{"compound": "YScIn2N4", "space_group": "No. 8", "system": "under biaxial strain of +2% in the (100) plane, other dimensions fixed", "method": "PBE", "strain energy [meV/atom]": 12.17, "average in-plane stress (tensile positive) [GPa]": 7.322}
{"compound": "CuGaSeTe", "space_group": "No. 24", "system": "(001) plane strained biaxially by +3%", "method": "LDA", "a-axis length [Å]": 5.888, "unit cell dimension b [Å]": 5.899, "c lattice constant [Å]": 10.98, "ρ [g/cm^3]": 5.921, "average nearest-neighbour interatomic distance [Å]": 2.450, "minimum first-shell coordination distance d_min of Se [Å]": 2.407}
{"compound": "SrCd2As2", "space_group": "No. 164", "system": "under uniaxial strain of +3% in the [1-100] direction, other dimensions fixed", "method": "optB88-vdW", "remark": "doubtful: the differences between the cells may be largely numerical noise or rounding", "wavenumber of the lowest-lying optical phonon at the Brillouin zone centre (negative if imaginary) [cm⁻¹]": 58.92}
{"compound": "TiMoS3Se", "space_group": "No. 156", "method": "rev-vdW-DF2", "a-axis length [Å]": 3.274, "c lattice constant [Å]": 24.59, "ρ [g/cm^3]": 4.642, "average nearest-neighbour interatomic distance [Å]": 2.441}